{"compound": "TaNbCN", "space_group": "P-1", "method": "PBEsol", "volume [Å³ per atom]": 10.8}
{"compound": "Ti3Cu7", "space_group": "C2/m", "method": "EAM (force field)", "volume [Å³ per atom]": 13.9}
{"compound": "tetragonal Al₂NbTi₃", "space_group": "P4/mmm", "method": "PET-OMat-S (machine-learned potential)", "volume [Å³ per atom]": 16.8}
{"compound": "tetragonal O", "space_group": "I4/mmm", "method": "BEEF-vdW", "volume [Å³ per atom]": 12.0}